DFT (r2SCAN) gives Cu3Ni6Ru4Co2 (C2/m) (remark: doubtful: it includes the strain energy of another functional's geometry) a formation energy per atom of 0.11 eV atom⁻¹.
DFT (r2SCAN) gives Pb3GeSi4C4Sn4 (C2) a formation energy per atom of 0.55 eV atom⁻¹.
PET-OMAD-S (machine-learned potential) predicts that InSc3N4 (I4/mmm) has a formation energy per atom of -1.49 eV atom⁻¹.
DFT (LDA) gives Ir2Si (Pnma) (remark: doubtful: it includes the strain energy of another functional's geometry) a formation energy per atom of -0.50 eV atom⁻¹.
DFT (r2SCAN) predicts that VTiS4 (I41md) has a formation energy per atom of -1.13 eV atom⁻¹.
DFT (LDA) gives SnSi2Ge3 (Pm) (remark: doubtful: it includes the strain energy of another functional's geometry) a formation energy per atom of 0.06 eV atom⁻¹.
r²SCAN+SOC gives Au2AgZn4 (R-3m) (remark: doubtful: it includes the strain energy of another functional's geometry) a formation energy per atom of -0.18 eV atom⁻¹.
hybrid DFT (HSE06) gives GaAlNi8V2 (P-1) a formation energy per atom of -0.23 eV atom⁻¹.
hybrid DFT (HSE06) predicts that Ag7Au2 (P-31m) has a formation energy per atom of -0.03 eV atom⁻¹.
hybrid DFT (HSE06) gives Ge2HfTiO6 (R3m) a formation energy per atom of -2.39 eV atom⁻¹.
SCAN predicts that TaLaBa2O6 (C2/m) (remark: doubtful: it includes the strain energy of another functional's geometry) has a formation energy per atom of -3.44 eV atom⁻¹.
SG4 gives Ga9Ca2Sr (R-3m) a formation energy per atom of -0.39 eV atom⁻¹.
N12 gives MnPd4 (I4/m) (remark: not the ground state; doubtful: it includes the strain energy of another functional's geometry) a formation energy per atom of -0.11 eV atom⁻¹.
DFT (r2SCAN) gives CuLuO2 (R-3m) a formation energy per atom of -2.58 eV atom⁻¹.
hybrid DFT (HSE06) gives SrTa4O11 (P6322) a formation energy per atom of -3.09 eV atom⁻¹.
DFT (r2SCAN) predicts that InPd2Sb (P21/c) has a formation energy per atom of -0.51 eV atom⁻¹.